Computed values

Formula, Case, Functional, Remark, Activation barrier from reactants adsorbed at infinite separation [eV]
the reaction Me-amd* + O* → CH3NC(CH3)NCH2* + OH* on Ru(10-15), "Me-amd: N,N'-dimethylacetamidinate", RPBE//rev-vdW-DF2, -, 1.95
reaction AlH₃F* + TaF₄* → TaHF₄* + AlH₂F* on the Al-terminated Al₃Ta(110) surface, -, optB88-vdW//rev-vdW-DF2, the same calculation in rev-vdW-DF2 missed its lab check; the saddle is mainly another motion than the bond's breaking, 0.32
surface reaction NH₃(ads) + O(ads) → NH₂(ads) + OH(ads) on Al/Ni-terminated NiAl(110), -, optB88-vdW//rev-vdW-DF2, the same calculation in rev-vdW-DF2 missed its lab check, 0.87
Mo(CH₂CHCH₂)* + O* → Mo(CH₂CCH₂)* + OH* step on the (111) surface of Mo, -, RPBE//rev-vdW-DF2, -, 1.16
the reaction Rh(EtCp)(chd)* + O* → Rh(chd)* + cyclo[C(CH2CH3)(O)CHCHCHCH]* on Rh(111), "chd: 1,3-cyclohexadiene", RPBE//rev-vdW-DF2, "the path may rise further; a lower path, on which other bonds change too, may exist; only an estimate, as no saddle converged", 0.96
surface reaction RhCl₃(ads) + H(ads) → RhCl₂(ads) + HCl(ads) on Al/Rh-terminated RhAl(110), -, r²SCAN+rVV10//rev-vdW-DF2, "the same calculation in rev-vdW-DF2 missed its lab check; only an estimate, as no saddle converged", 0.95
reaction NH₃* + I* → NH₂* + HI* on Si-terminated TaSi₂(101̄2), -, RPBE//rev-vdW-DF2, the surface itself rearranges, 1.45
reaction Ir(C2H4)2(Cp)* + O* → Ir(cyclo[CCHCHCHCH])(C2H4)2* + OH* on Ir(111), -, RPBE//rev-vdW-DF2, "a lower path, on which other bonds change too, may exist", 0.60
reaction IrCl(CO)3* + Si* → Ir(CO)3* + SiCl* on Si-terminated IrSi(011) (axes b < a < c), -, rev-vdW-DF2, this method missed its lab check, 0.73
TiCl₄(ad) + Al(N(CH₃)₂)2(ad) → TiCl₃(ad) + Al(N(CH₃)₂)2Cl(ad) on Al₃Ti(110) (Al-terminated), -, RPBE//rev-vdW-DF2, -, 0.92
the reaction MoH2Cp2* + H* → MoHCp2* + H2* on Si-terminated hexagonal MoSi2(10-11), -, optB88-vdW//rev-vdW-DF2, the same calculation in rev-vdW-DF2 missed its lab check, 0.92
WBr₅* + Zn* → WBr₄* + ZnBr* step on the (110) surface of W, -, rev-vdW-DF2, "this method missed its lab check; only an estimate, as no saddle converged", 0.28
the reaction Cu(C2H5)* + H* → Cu* + C2H6* on Al-terminated θ-CuAl2(001), -, RPBE//rev-vdW-DF2, a lower minimum lies just before the saddle, 0.70
reaction Sc(acac)* + H* → Sc* + Hacac* on Al/Sc-terminated Al3Sc(111), "Hacac: acetylacetone (enol), acac: acetylacetonate", rev-vdW-DF2, "this method missed its lab check; the saddle is only one stage's, and another may be higher; the barrier may be too low, as DFT didn't follow the whole path; DFT didn't follow the whole path", 3.58
RuCl₄(a) + H(a) → RuCl₃(a) + HCl(a) on CsCl-type RuSi(110) (Ru/Si-terminated), -, RPBE//rev-vdW-DF2, "only an estimate, as no saddle converged", 0.76
the reaction CHNC(CH3)NC* + O* → CNC(CH3)NC* + OH* on Ni(111), -, optB88-vdW//rev-vdW-DF2, the same calculation in rev-vdW-DF2 missed its lab check, 1.10
"reaction of surface-bound Ti(CH₃)₂ with one hydrogen adatom to yield Ti(CH₃) and CH₄, both adsorbed, on the Si-terminated (210) face of TiSi (b axis shortest, a axis longest)", -, r²SCAN+rVV10//rev-vdW-DF2, "the same calculation in rev-vdW-DF2 missed its lab check; the saddle is only one stage's, and another may be higher; a lower minimum lies just before the saddle; DFT didn't follow the whole path", 0.75
SiCl* + H* → HCl* + Si* on the mixed cobalt–silicon-terminated (100) surface of CoSi, -, rev-vdW-DF2, this method missed its lab check, 1.04
the reaction Cu(dmap)2* + H* → Cu(dmap)* + Hdmap* on Cu(111), "Hdmap: 1-dimethylamino-2-propanol, dmap: 1-dimethylamino-2-propoxide", rev-vdW-DF2, "this method missed its lab check; the saddle is only one stage's, and another may be higher; DFT didn't follow the whole path", 0.75
HCl* + O* → OH* + Cl* on an Si-terminated NiSi₂(111) slab, -, RPBE//rev-vdW-DF2, "the path may rise further; only an estimate, as no saddle converged", 0.19